crystal & space group & case & method & volume [Å³/atom] \\
\hline
In2GaSb3 & Pm & +1.5% uniaxial strain along [001] & PET-OMat-S (machine-learned potential) & 34.6 \\
DyCr$_{6}$In$_{2}$Sn$_{4}$ & Cmmm & - & GGA-PBE & 19.2 \\